baddeleyite (zirconia), Cl_O-Mg_Zr, S = 1/2 center of charge 0 and roughly C1 symmetry, on the O site coordinated by 3 Zr at 2.09 Å on average
functional: HSE06
remark: this charge is never the stable one
total spin-up minus spin-down population of the Cl atoms: 0.10 electrons
total spin-up minus spin-down population of the Mg atoms: 0.00 electrons
total spin-up minus spin-down population of the O atoms: 0.92 electrons
total spin-up minus spin-down population of the Zr atoms: -0.02 electrons